Task: estimate the HSE12 result for Y2Pd4In3 (space group P-3m1).
Answer: density of states N(E) averaged over approximately EF ± 0.2 eV 0.301 states/eV per atom

Q: What does HSE give for monoclinic SrCa4MgS6 (space group No. 12)?
A: The crystal density is 2.801 g/cm^3, the nearest-neighbor distance averaged over all atoms is 2.766 Å, the cell length a is 6.945 Å, the lattice parameter b is 12.10 Å, the c-axis lattice parameter is 6.935 Å and the conventional-cell β is 109.0 degrees.

Task: estimate the PET-OMAD-S (machine-learned potential) result for YRu (space group Pm-3m) (remark: without LO-TO splitting).
Answer: highest-frequency Γ mode without LO–TO splitting 165 cm-1

Q: What does HSE give for trigonal Cd3ZnSSe3 (space group No. 156) (+0.75% strain applied along the [1-100] axis)?
A: The computed band-gap energy is 1.55 eV.

Task: estimate the HSE result for trigonal TiMoReSe6 (space group No. 156) (remark: doubtful: it includes the strain energy of another functional's geometry).
Answer: heat of formation -0.68 eV/atom

Task: estimate the r²SCAN result for tetragonal HfZr2Li3 (space group No. 139).
Answer: heat of formation 0.42 eV/atom

Task: estimate the MACE-MPA-0 (machine-learned potential) result for trigonal Ti3Ta3C4 (space group No. 156).
Answer: atomic volume 12.9 Å³/atom

Q: What does MGGAC give for monoclinic Sr5Pt4 (space group No. 12) (constrained to the Ca5Pt4 lattice)?
A: The computed band-gap energy is 0.00 eV.

Q: What does AM05 give for In3GaAl2P6 (space group C222) (remark: doubtful)?
A: The conduction-band effective mass is 0.17 mₑ.

Q: What does PET-MAD-S 1.6 (machine-learned potential) give for Ti4GaSn (space group P-6m2) (+1% biaxial strain in the (0001) plane)?
A: The atomic volume is 17.4 Å³/atom.

Q: What does HSE give for monoclinic PbMgAsO4F (space group No. 15)?
A: The conduction-band effective mass is 0.93 mₑ.

In the lab, unstrained BeS (cubic, F-43m) shows a density of 2.37 g/cm³ (theoretical density). In the lab, unstrained BeS (zincblende, F-43m) shows a = 4.85 Å (298 K).
Task: estimate the HSE result for zinc-blende beryllium sulfide (space group No. 216) ((111) plane strained biaxially by -1.5%).
Answer: cell length a 4.812 Å, crystal density 2.449 g/cm^3, nearest-neighbor distance averaged over all atoms 2.078 Å, distance from sulfur to the closest atom in its first coordination shell 2.078 Å, largest S–ligand distance in the first coordination shell 2.100 Å and ε⊥ (normal to the (111) plane) 0.567 %